According to r2SCAN+rVV10, a free-standing (110) film of 6 cation layers cut from tetragonal (P42/nmc) HfO2 (indexed on a 3.6 × 3.6 × 5.2 Å cell, with 3 H2O taken up on each face per 26 Å² cell) (remark: not checked against measurements; some molecules are loosely bound and turn easily; sensitive to the arrangement of H; the k-mesh can miss a band edge) has an electron affinity (from the bulk band edge, mean of both faces) of 0.90 eV.

According to one-shot HSE06 on r2SCAN+rVV10 orbitals and geometries, a free-standing (112) film of 8 cation layers cut from tetragonal (P42/nmc) ZrO2 (indexed on a 3.6 × 3.6 × 5.2 Å cell, at -1.5% biaxial strain, bare) (remark: not checked against measurements; the k-mesh can miss a band edge) has an electron affinity (from the bulk band edge, mean of both faces) of 2.02 eV.

According to one-shot HSE06 on r2SCAN+rVV10 orbitals and geometries, a freestanding (001)-oriented monoclinic Hf0.5Zr0.5O2 (P21/c) thin film with a thickness of 6 cation layers (Hf and Zr occupying alternate planes, +3% equibiaxial strain, adsorbate-free) (remark: not checked against measurements; the k-mesh can miss a band edge) has an electron affinity (from the bulk band edge, mean of both faces) of 2.79 eV.